| Compound | Space group | System | Method | Remark | Result | measured |
|---|---|---|---|---|---|---|
| TiRuGe | P4/nmm | (001) surface, 12.1 Å film | PBE | - | electronic density of states near the Fermi level (within about 0.2 eV) 0.472 states/eV per atom | - |
| WMo | Cmmm | (010)-oriented surface, film 18.0 angstroms in thickness | PBE | - | work function 4.7 eV | - |
| wurtzite indium monophosphide | - | (101̄0)-oriented surface, film 10.7 angstroms in thickness | PBE | - | E_vac − E_VBM 5.0 eV | InP (F-43m): ionisation energy = 5.7 eV (photoemission threshold) |
| VMoCo2Si2 | Pmn21 | (100) surface, 5.3 Å film | PBEsol | - | work function 4.8 eV | - |
| MgPb₃I₈ | P2/m | freestanding sheet, 2-layer-thick film | PBEsol+D3 | - | cleavage energy 0.3 J m-2 | - |
| Ge₂Si₅ | Imm2 | - | PBEsol | - | computed largest Eg near the Fermi energy 0.326 eV; computed HOMO-LUMO gap 0.326 eV | - |
| PdCd₃ | - | (111) slab, ca. 7 Å thick, outermost cadmium exchanged for silver | PBEsol | doubtful | electronic density of states near the Fermi level (within about 0.2 eV) 0.535 states/eV per atom | - |
| Sr₄Zr₂SnPbO₁₂ | P4/m | - | PBEsol | doubtful: it includes the strain energy of another functional's geometry | mixing enthalpy with respect to P4/mbm Sr₂ZrSnO₆ and P4/mbm Sr₂ZrPbO₆ 1.928 meV per atom | - |
| LaHg₂ | P6/mmm | (112̄0)-oriented surface, film 7.5 angstroms in thickness | revPBE | - | computed energy band gap 0.0 eV | - |
| Bi₃YLu₂O₉ | P31m | - | SevenNet-0 (machine-learned potential) | - | Hill-averaged shear modulus GH 19.89 GPa; polycrystalline Young's modulus (Hill) 56.77 GPa; Γ-point frequency of the computational cell's topmost phonon branch 504.6 cm⁻¹; Poisson's ratio from the Hill-averaged bulk and shear moduli 0.427; longitudinal wave velocity of the polycrystalline aggregate 4.099 km s⁻¹; transverse elastic wave velocity in the polycrystal 1.464 km s⁻¹ | - |
| Co (cobalt metal) | - | (001) slab, ca. 14 Å thick, outermost cobalt exchanged for rhodium | LDA (VWN) | - | electronic density of states near the Fermi level (within about 0.2 eV) 1.508 states/eV per atom; spin polarisation in the vicinity of the Fermi level -33.35 %; largest single-site spin moment (m_max) 1.619 μ_B | - |
| ZnGeN₂ (zinc germanium dinitride) | R3m | S_{N} (next to 3 Ge and 1 Zn), site fraction 1/14 | LDA | - | lattice parameter a 3.234 Å; unit-cell edge length c 15.72 Å; average nearest-neighbor distance at the 4-coordinate dopant site 2.308 Å; change in average atomic volume 5.693 % | - |
| VTaSe₄ | P6̄m2 | neutral Va_{V}, vs. pure elements, 24 atoms/cell | LDA | doubtful: it includes the strain energy of another functional's geometry | ΔEf 3.7 eV | - |
| YSc₃InN₅ | Imm2 | - | PBEsol | doubtful | average high-frequency dielectric constant 10.55; zero-frequency electronic refractive index (directional average) 3.248 | - |
| LaNiSi | I4₁md | Zn_{Ni}, -1.5% biaxial strain in the (001) plane (indexed on the ordered cell), 1 in 10 | PBEsol | - | lattice parameter a 4.079 Å; unit-cell edge length c 14.14 Å; average nearest-neighbor distance at the 3-coordinate dopant site 2.431 Å; change in average atomic volume 0.905 % | - |
| Ge5S2Te3 | Cm | (010) surface, 8.0 Å film | HSE06@PBE | - | computed energy band gap 1.2 eV | - |